Calculated properties

cubic BaInSn4 (space group F-43m); r2SCAN; interband ε2 (0.5 eV): 177; interband ε2 (0.75 eV): 147; interband ε2 (1 eV): 66; interband ε2 (1.25 eV): 55; interband ε2 (1.5 eV): 36; interband ε2 (2 eV): 22
monoclinic YScHf2As4 (space group P2/m); r2SCAN; interband ε2 (0.5 eV): 12; interband ε2 (0.75 eV): 8.9; interband ε2 (1 eV): 6.0; interband ε2 (1.25 eV): 6.0; interband ε2 (1.5 eV): 6.5; interband ε2 (2 eV): 8.1
Dy3Pt2Ga9 (space group Immm); r2SCAN; interband ε2 (3 eV): 18; interband ε2 (5 eV): 9.3
Ni9Ga2Ge (space group P4/mmm); r2SCAN; interband ε2 (0.5 eV): 35; interband ε2 (0.75 eV): 73; interband ε2 (1 eV): 79; interband ε2 (1.25 eV): 67; interband ε2 (1.5 eV): 47; interband ε2 (2 eV): 25
cubic BaMg13 (space group Fm-3c); r2SCAN; interband ε2 (0.5 eV): 167; interband ε2 (0.75 eV): 103; interband ε2 (1 eV): 68; interband ε2 (1.25 eV): 54; interband ε2 (1.5 eV): 39; interband ε2 (2 eV): 15
triclinic Mg2Ag2Au5 (space group P-1); r2SCAN; interband ε2 (0.5 eV): 95; interband ε2 (0.75 eV): 57; interband ε2 (1 eV): 42; interband ε2 (1.25 eV): 20; interband ε2 (1.5 eV): 11; interband ε2 (2 eV): 6.4
cubic Sc6Ga2CN (space group Fm-3m); r2SCAN; interband ε2 (3 eV): 17; interband ε2 (5 eV): 8.6
orthorhombic Sc2PtSb (space group Amm2); r2SCAN; interband ε2 (0.5 eV): 18; interband ε2 (0.75 eV): 14; interband ε2 (1 eV): 16; interband ε2 (1.25 eV): 19; interband ε2 (1.5 eV): 15; interband ε2 (2 eV): 22
monoclinic In3SnBi2 (space group C2/c); r²SCAN+rVV10; interband ε2 (0.5 eV): 157; interband ε2 (0.75 eV): 100; interband ε2 (1 eV): 73; interband ε2 (1.25 eV): 59; interband ε2 (1.5 eV): 49; interband ε2 (2 eV): 32
tetragonal YPd5Ga (space group P4/mmm); r2SCAN; interband ε2 (0.5 eV): 14; interband ε2 (0.75 eV): 28; interband ε2 (1 eV): 23; interband ε2 (1.25 eV): 13; interband ε2 (1.5 eV): 12; interband ε2 (2 eV): 22
monoclinic La6Sb3As2P (space group C2/m); r²SCAN+rVV10; interband ε2 (3 eV): 10; interband ε2 (5 eV): 8.0
tetragonal Sc4Mg3Pd (space group P4/mmm); r2SCAN; interband ε2 (0.5 eV): 62; interband ε2 (0.75 eV): 34; interband ε2 (1 eV): 21; interband ε2 (1.25 eV): 18; interband ε2 (1.5 eV): 18; interband ε2 (2 eV): 13
hexagonal HfAuZn (space group P6_3/mmc); r2SCAN; interband ε2 (0.5 eV): 74; interband ε2 (0.75 eV): 31; interband ε2 (1 eV): 21; interband ε2 (1.25 eV): 17; interband ε2 (1.5 eV): 14; interband ε2 (2 eV): 18
orthorhombic Ta6Rh5Pt (space group Immm); r2SCAN; interband ε2 (3 eV): 18; interband ε2 (5 eV): 13
BiNiSe (space group P3m1); r²SCAN+rVV10; interband ε2 (0.5 eV): 31; interband ε2 (0.75 eV): 29; interband ε2 (1 eV): 33; interband ε2 (1.25 eV): 28; interband ε2 (1.5 eV): 22; interband ε2 (2 eV): 24
Y4InSnN (space group Cmcm); r2SCAN; interband ε2 (3 eV): 8.6; interband ε2 (5 eV): 7.9